First-principles data

| Compound | Space group | Functional | Result |
|---|---|---|---|
| Ba3 O9 Y1 Zr2 | P$\bar{3}$m1 | DFT-r2SCAN | plasma frequency 1.40 eV; rms Fermi velocity 1.80 ×10⁵ m/s; resistivity times mean free path 47.5 ×10⁻¹⁶ Ω m²; lowest plasma frequency 1.30 eV; highest plasma frequency 1.45 eV; resistivity times mean free path along best axis 44.9 ×10⁻¹⁶ Ω m² |
| Ca1 Mg1 | Pm$\bar{3}$m | DFT-r2SCAN | plasma frequency 6.09 eV; rms Fermi velocity 7.60 ×10⁵ m/s; resistivity times mean free path 10.7 ×10⁻¹⁶ Ω m² |
| Au1 Pd4 Pt2 | C2/m | DFT-r2SCAN | plasma frequency 4.68 eV; rms Fermi velocity 2.96 ×10⁵ m/s; resistivity times mean free path 8.68 ×10⁻¹⁶ Ω m²; lowest plasma frequency 4.31 eV; highest plasma frequency 5.00 eV; resistivity times mean free path along best axis 7.98 ×10⁻¹⁶ Ω m² |
| Pt2 Ta3 V3 | Pmm2 | DFT-r2SCAN | plasma frequency 2.59 eV; rms Fermi velocity 2.48 ×10⁵ m/s; resistivity times mean free path 20.3 ×10⁻¹⁶ Ω m²; lowest plasma frequency 2.22 eV; highest plasma frequency 2.81 eV; resistivity times mean free path along best axis 17.6 ×10⁻¹⁶ Ω m² |
| FeRh4Zn2Ga | P4/mmm | DFT-r2SCAN | plasma frequency 4.97 eV; rms Fermi velocity 6.17 ×10⁵ m/s; resistivity times mean free path 13.5 ×10⁻¹⁶ Ω m²; lowest plasma frequency 4.78 eV; highest plasma frequency 5.06 eV; resistivity times mean free path along best axis 13.2 ×10⁻¹⁶ Ω m² |
| Co1 Ge2 La1 | Cmmm | DFT-r2SCAN | plasma frequency 2.58 eV; rms Fermi velocity 3.72 ×10⁵ m/s; resistivity times mean free path 31.4 ×10⁻¹⁶ Ω m²; lowest plasma frequency 1.25 eV; highest plasma frequency 3.51 eV; resistivity times mean free path along best axis 18.9 ×10⁻¹⁶ Ω m² |
| ordered ZrAsTe$_{0.5}$S$_{0.5}$ | Imm2 | DFT-r2SCAN | plasma frequency 0.72 eV; rms Fermi velocity 2.61 ×10⁵ m/s; resistivity times mean free path 295 ×10⁻¹⁶ Ω m²; lowest plasma frequency 0.46 eV; highest plasma frequency 1.03 eV; resistivity times mean free path along best axis 162 ×10⁻¹⁶ Ω m² |
| Fe4 Ge6 Y1 | I$\bar{4}$2m | DFT-r2SCAN | plasma frequency 0.51 eV; rms Fermi velocity 1.39 ×10⁵ m/s; resistivity times mean free path 283 ×10⁻¹⁶ Ω m²; lowest plasma frequency 0.43 eV; highest plasma frequency 0.54 eV; resistivity times mean free path along best axis 250 ×10⁻¹⁶ Ω m² |
| Co1 Pd3 Pt4 | I4/mmm | DFT-r2SCAN | plasma frequency 5.73 eV; rms Fermi velocity 4.67 ×10⁵ m/s; resistivity times mean free path 8.27 ×10⁻¹⁶ Ω m²; lowest plasma frequency 4.87 eV; highest plasma frequency 6.12 eV; resistivity times mean free path along best axis 7.55 ×10⁻¹⁶ Ω m² |
| Pd4 Sc1 Y1 Zn2 | R$\bar{3}$m | DFT-r2SCAN | plasma frequency 5.73 eV; rms Fermi velocity 6.57 ×10⁵ m/s; resistivity times mean free path 10.1 ×10⁻¹⁶ Ω m²; lowest plasma frequency 4.53 eV; highest plasma frequency 6.24 eV; resistivity times mean free path along best axis 8.66 ×10⁻¹⁶ Ω m² |
| La2 Mg1 Sb2 | P4/mbm | r²SCAN+rVV10 | plasma frequency 1.40 eV; rms Fermi velocity 4.14 ×10⁵ m/s; resistivity times mean free path 110 ×10⁻¹⁶ Ω m²; lowest plasma frequency 1.33 eV; highest plasma frequency 1.53 eV; resistivity times mean free path along best axis 97.4 ×10⁻¹⁶ Ω m² |
| Cu1 Nb2 Zn1 | P4/mmm | DFT-r2SCAN | plasma frequency 5.48 eV; rms Fermi velocity 4.56 ×10⁵ m/s; resistivity times mean free path 8.25 ×10⁻¹⁶ Ω m²; lowest plasma frequency 4.44 eV; highest plasma frequency 5.94 eV; resistivity times mean free path along best axis 6.90 ×10⁻¹⁶ Ω m² |
| Al4 Ca3 Si6 | P$\bar{3}$m1 | DFT-r2SCAN | plasma frequency 2.23 eV; rms Fermi velocity 5.75 ×10⁵ m/s; resistivity times mean free path 63.1 ×10⁻¹⁶ Ω m²; lowest plasma frequency 0.41 eV; highest plasma frequency 2.72 eV; resistivity times mean free path along best axis 43.0 ×10⁻¹⁶ Ω m² |
| Mo3 Ta13 | Amm2 | DFT-r2SCAN | plasma frequency 6.80 eV; rms Fermi velocity 5.37 ×10⁵ m/s; resistivity times mean free path 6.09 ×10⁻¹⁶ Ω m²; lowest plasma frequency 6.68 eV; highest plasma frequency 6.93 eV; resistivity times mean free path along best axis 5.83 ×10⁻¹⁶ Ω m² |
| Al1 Co2 Ir2 V2 Zn1 | P$\bar{4}$m2 | DFT-r2SCAN | plasma frequency 2.13 eV; rms Fermi velocity 1.72 ×10⁵ m/s; resistivity times mean free path 20.0 ×10⁻¹⁶ Ω m²; lowest plasma frequency 1.75 eV; highest plasma frequency 2.30 eV; resistivity times mean free path along best axis 17.6 ×10⁻¹⁶ Ω m² |
| Ga1 In2 Mg1 | P4/mmm | DFT-r2SCAN | plasma frequency 9.07 eV; rms Fermi velocity 14.1 ×10⁵ m/s; resistivity times mean free path 8.92 ×10⁻¹⁶ Ω m²; lowest plasma frequency 9.04 eV; highest plasma frequency 9.09 eV; resistivity times mean free path along best axis 8.91 ×10⁻¹⁶ Ω m² |
| Fe3 Ti2 Zn1 | P6$_{3}$/mmc | DFT-r2SCAN | plasma frequency 3.55 eV; rms Fermi velocity 2.98 ×10⁵ m/s; resistivity times mean free path 13.2 ×10⁻¹⁶ Ω m²; lowest plasma frequency 3.00 eV; highest plasma frequency 4.45 eV; resistivity times mean free path along best axis 9.30 ×10⁻¹⁶ Ω m² |
| Ca2RuO4 | I4/mmm | DFT-r2SCAN | plasma frequency 2.56 eV; rms Fermi velocity 3.73 ×10⁵ m/s; resistivity times mean free path 30.7 ×10⁻¹⁶ Ω m²; lowest plasma frequency 0.74 eV; highest plasma frequency 3.10 eV; resistivity times mean free path along best axis 21.5 ×10⁻¹⁶ Ω m² |
| Fe1 Ir1 Ni1 Ti1 | Pmmm | DFT-r2SCAN | plasma frequency 4.62 eV; rms Fermi velocity 4.42 ×10⁵ m/s; resistivity times mean free path 11.2 ×10⁻¹⁶ Ω m²; lowest plasma frequency 4.28 eV; highest plasma frequency 4.94 eV; resistivity times mean free path along best axis 10.1 ×10⁻¹⁶ Ω m² |
| CaNi6Si4 | P-6m2 | DFT-r2SCAN | plasma frequency 3.34 eV; rms Fermi velocity 3.39 ×10⁵ m/s; resistivity times mean free path 16.4 ×10⁻¹⁶ Ω m²; lowest plasma frequency 2.97 eV; highest plasma frequency 3.98 eV; resistivity times mean free path along best axis 12.2 ×10⁻¹⁶ Ω m² |
| Sb1 Ta1 Ti1 | I4/mmm | DFT-r2SCAN | plasma frequency 2.68 eV; rms Fermi velocity 3.17 ×10⁵ m/s; resistivity times mean free path 23.9 ×10⁻¹⁶ Ω m²; lowest plasma frequency 1.57 eV; highest plasma frequency 3.09 eV; resistivity times mean free path along best axis 18.7 ×10⁻¹⁶ Ω m² |
| Fe2 Pt3 | Fdd2 | DFT-r2SCAN | plasma frequency 4.14 eV; rms Fermi velocity 3.78 ×10⁵ m/s; resistivity times mean free path 14.8 ×10⁻¹⁶ Ω m²; lowest plasma frequency 3.89 eV; highest plasma frequency 4.43 eV; resistivity times mean free path along best axis 12.9 ×10⁻¹⁶ Ω m² |
| C3 N3 S2 Ti8 | P$\bar{3}$m1 | DFT-r2SCAN | plasma frequency 2.73 eV; rms Fermi velocity 3.26 ×10⁵ m/s; resistivity times mean free path 23.8 ×10⁻¹⁶ Ω m²; lowest plasma frequency 2.32 eV; highest plasma frequency 2.91 eV; resistivity times mean free path along best axis 21.2 ×10⁻¹⁶ Ω m² |
| Mg2Ag6Al | P42/mnm | DFT-r2SCAN | plasma frequency 6.14 eV; rms Fermi velocity 10.2 ×10⁵ m/s; resistivity times mean free path 14.0 ×10⁻¹⁶ Ω m²; lowest plasma frequency 5.74 eV; highest plasma frequency 6.87 eV; resistivity times mean free path along best axis 11.2 ×10⁻¹⁶ Ω m² |